We ran r2SCAN+rVV10 on ruthenium tetrabromide (space group Cmmm) and found that its DOS effective mass md* of the conduction band is 8.9 m_e, its conduction band effective density of states Nc at 300 K is 6.7e+20 cm^-3, its splitting between the lowest CB and the next like-spin CB is 0.00 eV, its hole eff. mass is 3.6 m_e, its hole density-of-states effective mass is 7.9 m_e and its NV (300 K) is 5.6e+20 cm^-3.
We ran r2SCAN on Ga2NiCa (space group Cmcm) and found that its hyperbolic window width is 0.00 eV and its mean interband ε″ (800–2500 nm) is 30.